DFT results

| Compound | Symmetry | Method | low-frequency dielectric constant |
|---|---|---|---|
| triclinic MgGaAlSeSTe₂ | P1 | r2SCAN | 8.8 |
| Na3HF2 | Immm | r2SCAN+D3(BJ)-ATM | 5.4 |